Computed values

We ran r2SCAN+rVV10 on rescaled r2SCAN geometries on interstitial C in TaN (P-62m) (another low site, C takes a site of N and pushes that atom out, C next to 5 Ta, host N displaced off the lattice sites, 0.02 Å from the nearest ideal N site, displaced host atom 3.7 Å away) (remark: not checked against measurements; the lowest interstitial has a host atom off its site, which may take a high barrier to reach) and found that its relative energy (above r2SCAN's most stable site, which has C next to 5 Ta, host N displaced off the lattice sites; without zero-point energy) is 0.04 eV.